{"formula": "Ag₂CdSiS₃Se", "sg": "Cm", "xc": "HSE", "conduction-band effective mass [m0]": 0.20}
{"formula": "CaRuO3", "sg": "Cmcm", "xc": "r²SCAN", "n(193 nm)": 1.964, "extinction coefficient at 193 nm": 1.417}
{"formula": "LuCuIn", "sg": "P-62m", "case": "(10-10) surface, 6.3 Å film", "xc": "BEEF-vdW", "D(E) averaged from about 0.2 eV below to about 0.2 eV above EF [states/eV per atom]": 0.892}
{"formula": "ScBi₃O₆", "sg": "P2₁/c", "xc": "DD-r2SCANH", "computed maximum gap around the Fermi energy [eV]": 3.729, "computed ε(lowest unoccupied) − ε(highest occupied) [eV]": 3.729}
{"formula": "K₂BaMo₂O₈", "sg": "R3̄m", "case": "neutral O monovacancy (2-fold site), 26-atom supercell", "xc": "HSE", "computed ε(lowest unoccupied) − ε(highest occupied) [eV]": 2.920}
{"formula": "RbLi₂BiCl₆", "sg": "R3̄", "case": "Pb incorporated on the Bi sublattice, 1 in every 4 substituted", "xc": "LDA", "remark": "doubtful: it includes the strain energy of another functional's geometry", "substitution energy [eV]": 0.96}
{"formula": "Sr2RuRhGe2", "sg": "P-4m2", "case": "neutral Sr vacancy, 24-atom cell", "xc": "HISS", "D(E) averaged from about 0.4 eV below to about 0.4 eV above EF [states/eV per atom]": 0.340}
{"formula": "Zr₅MoRh₄", "sg": "P4/mmm", "case": "(110) surface plane, thickness t = 9.3 Å", "xc": "rMS-RPBEl", "remark": "doubtful: it includes the strain energy of another functional's geometry", "E_surf [J/m²]": 1.68}